First-principles data

At the ωB97M-V/SMD//B3LYP-D4 with no outer waters level, aqueous [Zn(CH2N5)2(OH)(H2O)]⁻ (distorted tetrahedral, singlet, ligand bound by 2 ring N; ligand, in any protonation state: 5-aminotetrazolate) shows an intrinsic atomic orbital charge on Zn of 1.52 e, a mean intrinsic atomic orbital charge per 5-aminotetrazolate ligand of -0.86 e, an intrinsic atomic orbital charge on the water ligand of 0.02 e, an intrinsic atomic orbital charge on the hydroxide ligand of -0.81 e and an intrinsic atomic orbital charge on the most positive H of 0.431 e.